Simulation summary

## 4H-CSi, complex formed by Sc replacing Si and interstitial F (Sc_Si–F_i), 4H polytype, charge +1, spin 1/2, on the quasi-cubic site of Si, about Cs symmetry, nucleus: F with 1 C at 1.45 Å and 1 Sc at 1.88 Å, part of the defect, 2.48 Å from the atom with the most spin
HSE results
Voronoi spin population of the atom: 0.018 electrons
s-orbital spin population in the atom's PAW sphere: 0.001 electrons
spin-up minus spin-down p occupation in the atom's PAW sphere: 0.009 electrons

## monoclinic HfO2 (P21/c), complex formed by S replacing O and Sr replacing Hf (S_O–Sr_Hf), charge +1, spin 1/2, on the O site with 3 Hf at a mean 2.08 Å, about C1 symmetry, nucleus: Hf with 6 O at 2.02 to 2.21 Å and 1 S at 2.49 Å, 2.49 Å from the atom with the most spin
r2SCAN on HSE06 geometries results
remark: this charge is never the stable one
Voronoi spin population of the atom: 0.001 electrons